DFT results

At the HSE06-D3(BJ) on r²SCAN+rVV10 geometries level, a single Ar atom on free-standing single-layer 1H-MoSe2 with a monovacancy in the upper Se plane (activated complex for permeation) (remark: bonds of the sheet break open; new bonds form within the sheet) shows a largest opposing on-site moment, absolute value inside the PAW augmentation sphere of 1.05 μB, a largest absolute atomic moment inside the PAW augmentation sphere of 1.05 μB and a calculated band gap at Γ for a periodic sheet of 80 atoms of 1.00 eV.